First-principles data

We ran rev-vdW-DF2//r2SCAN+rVV10 on the reaction [I]* + HfCl4 → Cl* + [I]HfCl3* at a full inhibitor layer of iodoethane (bound by EtI → C2H4* + I* + ½ H2; 2.7 per nm²), less one molecule per cell, on clean tungsten (110) surface (1.48 nm² of surface per supercell) (remark: not checked against measurements; the reference layer relaxed to a lower form) and found that its ΔE<sub>TS</sub> (vs. separated reactants) is -1.31 eV, its activation barrier from the adsorbed state is 0.36 eV, its energy change of reaction from isolated reactants to adsorbed products is -1.98 eV and its reaction energy including product desorption, relative to the separated reactants is 1.24 eV.